Task: estimate the HSE06 hybrid DFT result for a Ta atom occupying an Al lattice site in Al$_4$AsSb$_3$ (P-43m) (alloy with ordered site occupancies).
Answer: nearest-neighbor Ta-As distance (charge state +1) 2.54 Å, distance of the Ta atom from the lattice site, charge +1 0.10 Å, nearest-neighbor Ta-As distance (charge state 0) 2.57 Å and distance of the Ta atom from the lattice site, charge 0 0.10 Å